Q: What does PBEsol ΔSCF on r2SCAN+rVV10 geometries give for a Cl atom (bonded to 2 Zn of the surface) of reacted Cl2 (split into Cl (on Zn) and Cl (on O and Zn)) on hydroxyl-covered wurtzite-type ZnO(0001) bearing 5.6 bridge-bonded OH groups per square nanometer (adsorbate coverage of 0.92 per nm²) (remark: not checked against measurements; the slab has an unscreened polarization field; other products may be lower)?
A: The chemical shift ΔE$_b$ of the chlorine 2p3/2 binding energy relative to chlorine bonded to chlorine in Cl$_2$ vapour is -6.36 eV.

Q: What does r2SCAN ΔSCF on r2SCAN+rVV10 geometries give for a Cl atom (in Cl3Si; bonded to Si, and to Hf of the surface) of reacted SiCl4 (split into Cl3Si (on Hf and O) and Cl (on Hf)) on fluorinated monoclinic HfO$_2$(001) with 7.6 × 10¹⁴ bridging F atoms/cm² (adsorbate coverage of 0.95 per nm²) (remark: not checked against measurements; one of several forms of this termination; the surface is metastable, as it has a lower form; other products may be lower)?
A: The Cl 2p3/2 binding energy minus that of Cl bonded to Si in gaseous SiCl$_4$ is -0.90 eV, the initial-state contribution to the Cl 2p3/2 core-level shift relative to Cl bonded to Si in gas-phase SiCl$_4$ is 0.43 eV and the Cl 2p3/2 BE shift due to final-state effects, referenced to Cl bound to Si in SiCl$_4$ vapor is -1.33 eV.

Task: estimate the r2SCAN ΔSCF on r2SCAN+rVV10 geometries result for a Cl atom (bonded to Si of the surface) of reacted ClF3 (split into Cl (on Si) and 3 × F (on Si)) on Si(110):H with a single H on every topmost Si atom (adsorbate coverage of 0.80 per nm²) (remark: not checked against measurements; other products may be lower).
Answer: ΔBE(Cl 2p3/2) vs. gas-phase ClF$_3$ (reference Cl bonded to 3 F) -9.07 eV, Cl 2p3/2 XPS shift due to initial-state effects, relative to Cl with 3 bonded F neighbors in ClF$_3$ vapor -6.06 eV and Cl 2p3/2 final-state shift (screening part only) vs. Cl bonded to 3 F in ClF$_3$(g) -3.01 eV